{"compound": "second intermediate minimum along the reaction coordinate for Si–N scission by HF in the water-solvated silicon nitride model cluster Si(NH₂)(OH)₂-NHSiH₃", "system": "3 further explicit waters, etchant at 1 mol/L, associative path; at this point: adduct", "method": "B3LYP-D4/C-PCM", "Si-N distance (bond to the leaving group) [Å]": 1.951, "Si-F distance (new bond) [Å]": 1.649, "angle between the new bond and the bond to the leaving group [degrees]": 87}
{"compound": "fourth intermediate in the aqueous cleavage of the Si-N bond of SiH(NH2)2-NHSiH3 (a cluster model of hydrogen-rich nitride or polysilazane) by HF", "system": "3 further explicit waters, etchant at 1 mol/L, associative path; at this point: adduct", "method": "B3LYP-D4/C-PCM", "Si-N distance (bond to the leaving group) [Å]": 1.962}
{"compound": "third transition state in the aqueous cleavage of the Si-N bond of Si(NH2)2F-NH2 (a cluster model of silicon nitride) by HF with H3O⁺", "system": "3 further explicit waters, etchant at 1 mol/L, its parts already together, associative path; at this point: 3 H transfers", "method": "B3LYP-D4/C-PCM", "Si-N distance (bond to the leaving group) [Å]": 1.827, "magnitude of the imaginary frequency [cm-1]": 518}
{"compound": "second transition state in the aqueous cleavage of the Si-N bond of Si(NH2)2(OH)-N(SiH3)2 (a cluster model of silicon nitride) by water", "system": "3 further explicit waters, in pure water, associative path; at this point: Si-N breaks and 2 H transfers", "method": "B3LYP-D4/C-PCM", "Si-N distance (bond to the leaving group) [Å]": 2.017, "magnitude of the imaginary frequency [cm-1]": 547}
{"compound": "the first intermediate in the aqueous cleavage of the Si-N bond of SiH-NH at a corner of the cage Si4(NH)6, whose other corners bear H (a cluster model of silicon nitride) by F⁻", "system": "3 further explicit waters, etchant at 1 mol/L, associative path; at this point: adduct", "method": "B3LYP-D4/C-PCM", "Si-N distance (bond to the leaving group) [Å]": 1.789, "Si-F distance (new bond) [Å]": 1.844, "angle between the new bond and the bond to the leaving group [degrees]": 88}
{"compound": "third intermediate in the aqueous cleavage of the Si-N bond of Si(NH2)3-NHSi(OH)3 (a cluster model of silicon nitride) by H3PO4", "system": "3 further explicit waters, etchant at 1 mol/L, associative path; at this point: adduct", "method": "B3LYP-D4/C-PCM", "Si-N distance (bond to the leaving group) [Å]": 1.975, "Si-O distance (new bond) [Å]": 1.684, "angle between the new bond and the bond to the leaving group [degrees]": 90}
{"compound": "gas-phase reaction Si(CH3)3(NHSi(CH3)3) + Si(OH)(NH2)3 → Si(CH3)3(OSi(NH2)3) + Si(CH3)3(NH2)", "system": "second reactant: a molecular model of a silanol on nitride; surface modeled: silicon nitride", "method": "ωB97X-D3(BJ)", "Si-N distance (reacting bond in the first reactant) [Å]": 1.73, "Si-N Mayer bond order (reacting bond in the first reactant)": 1.08, "Hirshfeld charge on the Si at the reaction site in the first reactant [e]": 0.42, "H-O distance (reacting bond in the second reactant) [Å]": 0.96, "H-O Mayer bond order (reacting bond in the second reactant)": 0.94}
{"compound": "first transition state in the aqueous cleavage of the Si-N bond of SiH2(NH2)-NHSiH3 (a cluster model of hydrogen-rich nitride or polysilazane) by F⁻", "system": "3 further explicit waters, etchant at 1 mol/L, associative path; at this point: Si-F forms", "method": "B3LYP-D4/C-PCM", "Si-N distance (bond to the leaving group) [Å]": 1.727, "magnitude of the imaginary frequency [cm-1]": 52, "Si-F distance (forming bond) [Å]": 2.998, "angle between the forming bond and the bond to the leaving group [degrees]": 80}